the ordered Mg0.5Hg0.5Te (11-20) surface in R3m (4.6-Å-thick slab) was studied in revTPSS, where its EA equals 3.41 eV.
Within r2SCAN+rVV10, Nb2Si3C5 in Imm2 is found to have a ΔH_f of 0.07 eV/atom.
Within PBEsol+D3(BJ), the Cd2AsBr (11-20) surface in P3m1 (6.7-Å-thick slab) (remark: doubtful: it includes the strain energy of another functional's geometry) is found to have a specific surface energy of 0.38 J/m^2.
Within DFT-r2SCAN, the S_Se⁰ defect (next to 3 Be and 1 Cd) in BeCd3S2Se2 in P3m1 (32-atom simulation cell) is found to have an average outward relaxation of the first-neighbor shell around the defect of -0.092 Å and a largest displacement of a host atom of 0.095 Å.
Within r2SCAN+SOC, the Al_Sb⁰ defect (site 1 of 2) in AuAlSb4O12 in P2/m (36-atom simulation cell) is found to have a mean density of states in a window of roughly ±0.4 eV centred on E_F of 0.128 states/eV per atom.
Within DFT-PBEsol, the intermetallic Na2Pt (10-10) surface in P6_3/mmc (8.5-Å-thick slab) is found to have an average nearest-neighbor distance ⟨d_NN⟩ of 2.755 Å, an extent of the slab's atomic coordinates along the surface normal of 9.704 Å and a smallest interatomic separation of 2.691 Å.
Within DFT-r2SCAN, the (001) surface of magnesium hafnium oxide (MgHf2O5) in Cmcm (5.2-Å-thick slab) is found to have an ionisation energy of 5.69 eV.
Within DFT-PBE, In substituting for Pb in rock-salt PbSe in Fm-3m (1 in 16) is found to have a theoretical HOMO-LUMO energy gap ΔE_HL of 0.000 eV.